Computed values

When FeAg (211) in #123 is calculated with r2SCAN, the vacuum work function is 4.1 eV.
We ran r2SCAN on Co5AlSi2 (041) in #55 and found that its vacuum work function is 4.8 eV.
We ran PBEsol on LaNi2Rh5B2 (010) in #65 and found that its vacuum work function is 2.9 eV.
We ran r2SCAN on the (010) surface of V2P in Amm2 and found that its vacuum work function is 4.3 eV.
When Fe2CoCu (110) in #123 is calculated with r2SCAN, the vacuum work function is 4.8 eV.
When the (105) surface of LaNi2As2 in I4/mmm (no spin) is calculated with r2SCAN, the vacuum work function is 3.2 eV.
We ran r2SCAN on the (111) surface of Mn4OsIr2Ga in P4/mmm and found that its vacuum work function is 4.4 eV.
When TiMnCo4Ge2 (11-20) in #166 is calculated with r2SCAN, the vacuum work function is 4.5 eV.
We ran r2SCAN on Mg2Mn2C3 (001) in #12 and found that its vacuum work function is 4.3 eV.
When La2Th3 (110) in #71 is calculated with r2SCAN+rVV10, the vacuum work function is 3.5 eV.
We ran r2SCAN on the (102) surface of RhIrAl2 in P4/mmm and found that its vacuum work function is 5.0 eV.
We ran r2SCAN on SrTa2H7 (100) in #109 and found that its vacuum work function is 3.6 eV.
We ran PBEsol on ScNi3H (111) in #221 (without spin polarization) and found that its vacuum work function is 4.4 eV.
We ran r2SCAN on Fe3Al2B2 (101) in #65 and found that its vacuum work function is 4.8 eV.
We ran PBEsol on HfFeGaH (101) in #129 and found that its vacuum work function is 4.3 eV.
We ran r2SCAN on the (10-10) surface of nickeline (NiAs) in P63/mmc (no spin) and found that its vacuum work function is 4.9 eV.